Task: estimate the DFT-LDA result for ZrO2:Ti (9.38 cat%) in the monoclinic P21/c phase (0 GPa, Zr29Ti3O64 quasirandom supercell, single configuration) (remark: not checked against measurements).
Answer: energy relative to the polar Pca21 phase -44.5 meV per formula unit

Q: What does GGA-PBEsol give for P42/nmc-phase Hf0.5Zr0.5O2 whose cation sites are 3.12% Be and whose O sites are 1.56% vacant, the vacancies compensating the dopant (0 GPa, Zr16Hf15BeO63 quasirandom supercell, single configuration) (remark: the same calculation in r2SCAN+rVV10 missed its lab check)?
A: The energy relative to the polar Pca21 phase is 15.6 meV per formula unit.